compound	case	functional	avg. 1NN radial relaxation around the defect (+ outward, − inward) [Å]	maximum host-atom displacement [Å]
Heusler InMnNi$_{2}$	Vac$_{Mn}$[0] defect, supercell size: 32 atoms	PBEsol	0.043	0.049